- bare TiN(100), surface Ti atom (bonded to 5 N, and to F of the adsorbate; 0.2 Å above the adsorbate-free surface's top heavy atom) beside the adsorbed product of the step WF6 → WF5* + F*, coverage 0.86 per nm²: PBEsol ΔSCF on r2SCAN+rVV10 geometries (remark: its lab check passed, but had no case like this; the program warned about the relaxation's electronic state; its calibration, in a metal, may not carry over; the product may have lower forms) EB(Ti 2p3/2) (EF = 0, calibrated to one experimental line) 455.47 eV
- clean (101)-oriented anatase-type TiO2 surface, surface Ti atom (bonded to 5 O, and to Cl of the adsorbate; 0.7 Å below the adsorbate-free surface's top heavy atom) beside reacted SiH2Cl2 (split into ClH2Si (on O and Ti) and Cl (on Ti)), adsorption density 0.86 nm⁻²: r2SCAN ΔSCF on r2SCAN+rVV10 geometries (remark: its lab check passed, but had no case like this; its calibration, in a metal, may not carry over; other products may be lower; less sure, as electrons probably drifted into a level that the hole pulls down; less sure for a transition metal in a compound) BE(Ti 2p3/2) relative to E_vac of the surface prior to adsorption (single-line experimental calibration) 463.54 eV